A Hf_Zr^× center in Hf3ZrN4 (Pm-3m, #221) (32-atom cell, μ_i = μ_i(pure element)) was studied in PET-MAD-S 1.6 (machine-learned potential), where its formation energy equals 0.1 eV.
A Vac_In^× center (site 2 of 3) in In6P3As2Sb (P-4m2, #115) (24-atom cell, μ_i = μ_i(pure element)) was studied in WC (remark: doubtful: it includes the strain energy of another functional's geometry), where its formation energy equals 2.2 eV.